First-principles data

## AsCaRb (No. 129)
Boltzmann equation in r²SCAN+rVV10 results
fraction of the phonon thermal conductivity carried by interband tunneling at room temperature (r2SCAN BTE): 4.24 %
ratio of κL in the most conductive direction to that in the least conductive at room temperature (Boltzmann transport, r²SCAN): 2.13
lattice thermal conductivity along the least conductive direction at room temperature (BTE, r2SCAN): 1.04 W/(m·K)
r2SCAN Boltzmann-equation mean phonon linewidth relative to frequency at room temperature: 2.90 %
lattice thermal conductivity (κxx + κyy + κzz)/3 at room temperature (r2SCAN, BTE): 1.83 W/(m·K)

## AlO6Y3 (No. 36), wavelength: 589
HSE06 with independent particles, at long wavelengths results
zero-frequency refractive index n(0) from HSE06 bands in the IPA: 1.837
zero-frequency IPA birefringence from the HSE06 band structure: 0.016

## AlPRb (No. 194)
r²SCAN results
magnetic moment per atom: 0.0 μB/atom

## Ca4MgSn3 (No. 140)
r²SCAN results
mass density: 3.93 g/cm³
decomposition energy ΔEd (compound minus competing phases): 13 meV atom⁻¹
cohesion energy: 3.18 eV per atom
D(EF): 0.84 per eV per atom

## AlGaSb2 (No. 115)
r²SCAN results
formation energy per atom: -0.2 eV per atom

## Cd2InNaS4 (No. 8)
HSE06 results
theoretical direct band gap: 2.23 eV
mass density: 3.91 g/cm³
decomposition energy ΔEd (compound minus competing phases): 42 meV atom⁻¹

## CuMg2Sc (No. 139)
r²SCAN results
bulk modulus K: 58 GPa

## Sr4BiNTe (P4/nmm), temperature: 600, carriers: holes, doping: 19
phonons at Γ and the response to a field (r²SCAN+rVV10) results
zero-frequency dielectric constant ε(0) given to AMSET: 16.6
effective PO phonon energy ħω_PO: 23 meV

## CGa3N3Si (No. 31)
r²SCAN results
hydrostatic piezoelectric coefficient dh: 0.27 pC/N
minimum principal piezoelectric strain coefficient for a field along the polar axis: -1.1 pC/N
largest shear component of the piezoelectric tensor dij: 2.7 pC/N
maximum thickness-shear mode (TSM) coupling k²: 1.3 %

## (10-1) AuBPd4 surface (No. 12)
r²SCAN results
surface energy per unit area: 1.4 J/m2

## BaGa4O7 (No. 15)
r²SCAN results
maximum over directions of the r2SCAN lattice thermal conductivity (LTC) at room temperature: 6.18 W/(m·K)

## Mg3NiO4 (No. 221), temperature: 300
Boltzmann equation in PBEsol results
mean relative phonon linewidth at room temperature (BTE, PBEsol): 0.82 %
coherence fraction κC/κL at room temperature (PBEsol, BTE): 1.48 %

## BCuHg2S4 (No. 82)
PBEsol, with the gap widened to HSE06's results
optical dielectric constant ε∞ with the gap opened to match HSE06: 9.0
static dielectric constant with the band gap corrected to the HSE06 value: 17.2

## stannite-type CdCu2S4Sn
r²SCAN results
magnetic moment per atom: 0.0 μB/atom

## InGa3O6 (Cm), (20-1) surface
r²SCAN results
surface energy per unit area: 1.0 J/m2

## Ni2O4Zn (No. 88)
Boltzmann equation in r²SCAN+U results
remark: without scattering by spins
κL,max/κL,min at room temperature from the r²SCAN+U phonon BTE: 1.06
lattice thermal conductivity along the least conductive direction at room temperature (BTE, r2SCAN+U): 21.54 W/(m·K)
average lattice thermal conductivity at room temperature (r2SCAN+U): 22.0 W/(m·K)